Calculated properties

[r²SCAN+rVV10, against HSE06's band edges] CuCd2AlTe4 (space group No. 121), hydrogen interstitial: donor CTL below the CB minimum = 1.03 eV, acceptor ionization energy = 0.81 eV, deepest defect transition level, from the nearer of the VBM and CBM = 0.81 eV, E_f(H_i⁺, E_F = E_VBM) = 1.06 eV
[r2SCAN] ZnWN2 (space group No. 194): lowest antisite pair formation energy = 6.43 eV
[r²SCAN+rVV10] Pt2Cu (space group No. 62): calculated density = 17.92 g/cm^3, ΔE vs. competing phases = 14 meV per atom, atomization energy per atom = 5.59 eV per atom, N(E_F) = 0.76 per eV per atom
[HSEsol] BiCu16Zn8Si7Te31I (space group No. 8): computed energy gap = 1.03 eV
[an optimally tuned hybrid (PBE-based)] ScInSe2 (space group No. 166): optimally tuned short-range exact-exchange fraction = 27.2 %, WF spread Ω for the orbital used to tune the hybrid = 2.87 Å²
[r2SCAN] jeppeite (potassium hexatitanate), (100) surface plane: ionization potential (IP) = 6.03 eV
[r2SCAN] Rh5Ge3 (11-20) surface (space group No. 166): workfunction = 4.77 eV
[r²SCAN+U] Rb6Fe6SnSi17O48 (space group No. 1): formation energy per atom = -2.71 eV per atom